First-principles data

As measured, SiC (3C, F-43m) has an electronic permittivity of 6.38 (298 K). r²SCAN gives 8H-SiC (P63mc, #186) a one-third of the trace of the high-frequency dielectric tensor of 6.592.